Simulation summary

[HSE06] yttrium copper antimonide YCuSb2 (P4/nmm, #129), (100) surface, thickness t = 4.3 Å (remark: doubtful: it includes the strain energy of another functional's geometry): specific surface energy = 0.8 J/m2